Calculated properties

When the band of the Si-O stretch of OH bonded to Si (the lower in wavenumber of 2 such; one mode per cell) at the reacting site after the step O-H* + SiMe2(NMe2)2 → O-SiMe(NMe2)2* + CH4 on α-cristobalite SiO2(101) with 4.9 single silanols per nm² (1.6 nm² cell) is calculated with rev-vdW-DF2 (remark: not checked against measurements; the product may have lower forms), the infrared intensity (per cell, field normal to the surface) is 0.0 km/mol.
When the band of the Zr-Cl stretch of Cl bonded to Zr (one mode per cell) at the reacting site before the step O-ZrCl3* + H2O → O-ZrCl2(OH)* + HCl (earlier: ZrCl4 binds at O-H and loses Cl as HCl) on amorphous InGaZnO4 slab bearing 6.9 OH per square nanometer of surface (A_cell = 1.2 nm²) is calculated with PBEsol (remark: not checked against measurements; one small patch, and a learned potential made the glass; other bonds also changed, which the equation doesn't show; rough, from few k-points), the infrared intensity (per cell, summed over both in-plane directions) is 29 km/mol.
When the band of the antisymmetric N-H stretch of NH2 bonded to Si (one mode per cell) at the reacting site after the step Ru(chd)(CO)3 → Ru(chd)(CO)2* + CO (chd = 1,3-cyclohexadiene) on (0001) face of beta-Si3N4 carrying 6.0 NH2 sites and 6.0 NH sites per nm² (A_cell = 1.5 nm²) is calculated with rev-vdW-DF2 (remark: not checked against measurements; the product may have lower forms), the infrared intensity (per cell, field normal to the surface) is 0.5 km/mol.
We ran PBEsol on the band of the rock of CH2 bonded to C and Zn (one mode per cell) at the reacting site before the step ZnEt* → Zn* + Et* (earlier: ZnEt2 dissociates at its bond to Et) on bare Ru(0001) (1.0 nm² cell) (remark: not checked against measurements) and found that its infrared intensity (per cell, field normal to the surface) is 0.0 km/mol.
When the band of the O-H stretch of hydrogen-bonded OH bonded to two Hf (the higher in wavenumber of 2 such; one mode per cell) at the reacting site after the step O-H* + O-HfCl3* → (O)2HfCl2* + HCl (earlier: HfCl4 binds at O-H and loses Cl as HCl; one surface proton had also moved) on hydroxylated monoclinic HfO2(001), with 7.6 bridging OH per nm² (1.1 nm² cell) is calculated with PBEsol (remark: not checked against measurements; the product may have lower forms), the infrared intensity (per cell, field normal to the surface) is 2.2 km/mol.
When the band of the bend of CH bonded to two C and two Mo (mixed with the bend of CH bonded to two C and Mo; skeletal bend at CH bonded to two C and two Mo; the highest in wavenumber of 3 such; one mode per cell) at the reacting site after the step aniline → NHPh* + H* (aniline dissociates at a bond to H) on bare Mo(110) (1.1 nm² cell) is calculated with r2SCAN+rVV10 (remark: not checked against measurements; the product may have lower forms), the infrared intensity (per cell, field normal to the surface) is 1.3 km/mol.
When the band of the symmetric C-H stretch of CH2 bonded to two C (one mode per cell) at the reacting site after the step Si-H* + Ru(EtCp)(dmpd) → Si-Ru(EtCp)* + Hdmpd (dmpd = 2,4-dimethylpentadienyl) on H-passivated Si(100)-2×1 surface made up of H–Si–Si–H dimers (A_cell = 1.2 nm²) is calculated with PBEsol (remark: not checked against measurements; the product may have lower forms; rough, from few k-points), the infrared intensity (per cell, summed over both in-plane directions) is 5.3 km/mol.
When the band of the rock of CH3 bonded to N (mixed with the antisymmetric deformation of CH3 bonded to N; the highest in wavenumber of 3 such; 4 modes per cell) at the reacting site after the step Hf(NMe2)4 → Hf(NMe2)3* + NMe2* on bare Ge(100), with buckled dimers (p(2×2)) (1.3 nm² cell) is calculated with PBEsol (remark: not checked against measurements; another conformer than in r2SCAN+rVV10; the product may have lower forms; rough, from few k-points), the infrared intensity (per cell, summed over both in-plane directions) is 420 km/mol.